DFT results

zircon-type LuVO4 in I41/amd, (100) surface, 7.0 Å film by HISS+SOC => electron affinity χ 3.66 eV
IrPt2Al3 in Fmmm, Ge substituting for Al (next to 4 Al, 2 Ir and 6 Pt), 1 in 12 by r2SCAN+SOC => energy of substitution 2.22 eV